Calculated properties

compound  symmetry  system  theory  remark  result
ferroelectric orthorhombic hafnium(IV) oxide  -  pair made of an Al dopant on a Hf site and H in an interstitial position, ground-state structure at each charge state q  HSE06 hybrid DFT  not checked against measurements  ε(0/-2) − E$_v$ 4.47 eV; pressure coefficient of ε(0/-2) − E$_V$ 8 meV/GPa; pressure coefficient of E$_C$ − ε(0/-2) 1 meV/GPa
monoclinic ordered Hf$_{0.5}$Zr$_{0.5}$O$_2$  P2$_1$  Cu dopant on a Zr site, ordered alloy  HSE06 hybrid DFT  less sure for a partly filled d or f shell; the carriers may be the host's own; a charge may not be stable; the host's gap may be too narrow; this method missed its lab check  ε(+3/+1) − E$_v$ 0.75 eV; E$_c$ − ε(+3/+1) 4.99 eV
ferroelectric lithium metatantalate  -  Ga dopant on a Li site  DD-RSH-CAM  -  ε(+2/0) − E$_v$ 5.96 eV; E$_c$ − ε(+2/0) 0.66 eV
β-Ga2O3  C2/m  As on O's site, on the O site with 3 Ga neighbours at a mean 1.91 Å, net spin 1 μB at charge 0 and 0 μB at charge -1  HISS  one charge is never the lowest (negative U); this method missed its lab check  ε(0/-1) − E$_v$ 3.61 eV; E$_c$ − ε(0/-1) 1.78 eV
tausonite (strontium titanium trioxide)  -  Zr dopant on a Sr site  r²SCAN with HSE06 band edges + a hydrogenic model with r²SCAN's band mass  less sure for a partly filled d or f shell; the host's gap is unsure  ε(+2/+1) − E$_v$ 3.33 eV; E$_c$ − ε(+2/+1) 0.00 eV; ε(+1/0) − E$_v$ 3.33 eV; E$_c$ − ε(+1/0) 0.00 eV
S substitutional at the W site of freestanding single-layer 2H-WS$_2$  -  -  HSE06 hybrid DFT  an unsure charge correction; such values missed their lab check  ε(-1/-2) − E$_v$ 2.81 eV; E$_c$ − ε(-1/-2) -0.45 eV; (-1/-2) transition level referenced to vacuum -3.30 eV
α-GeSe  Pnma  C on Se's site  DD-RSH-CAM  may be too deep; a charge may not be stable; a less sure level  ε(0/-1) − E$_v$ 0.14 eV; E$_c$ − ε(0/-1) 1.16 eV
W substitutional at the Se site of freestanding single-layer 2H-WSe$_2$  -  -  dielectric-dependent range-separated hybrid r²SCAN  such values missed their lab check  ε(0/-1) − E$_v$ 1.79 eV; E$_c$ − ε(0/-1) 0.78 eV; (0/-1) transition level referenced to vacuum -3.97 eV